At the ωB97M-V/SMD//B3LYP-D4 with 12 explicit outer waters level, [Ti(C₂O₄)₂(H₂O)₃](aq) (pentagonal bipyramidal, singlet, ligand bound by 4 carboxyl O; ligand, in any protonation state: oxalate) shows a total IAO charge on the outer water molecules of 0.32 e.